Simulation summary

Compound	Case	Functional	Remark	Shortest bond from adsorbate Ta to surface Ta [Å]	Shortest bond from adsorbate Ta to surface Al [Å]	Shortest bond from adsorbate Cl to surface Al [Å]	Longest Ta-Cl bond length within the adsorbate [Å]
TaCl5 adsorbed on Al-terminated Al3Ta(110) precovered with 3.6 CH3CH(CH2)CH3 per nm²	1.4 nm² cell	rev-vdW-DF2	the layer rearranges into a higher form than its reference, and a lower one may exist	2.93	3.10	2.30	2.48